First-principles data

With DFT-LDA, we obtain for a neutral Mg self-interstitial in Mg₂OS (Pmmn) (32-atom cell) a maximum local spin moment of 0.000 μB.